DFT results

| crystal | space group | theory | a-axis lattice constant [Å] | theoretical density [g cm⁻³] | mean nearest-neighbor separation [Å] | shortest Ge–neighbor distance in the first coordination shell [Å] | longest Ge bond length in the first coordination shell [Å] |
|---|---|---|---|---|---|---|---|
| cubic GeBr4 | P-43m | r2SCAN+D3(BJ) | 5.631 | 3.649 | 2.281 | 2.281 | 2.281 |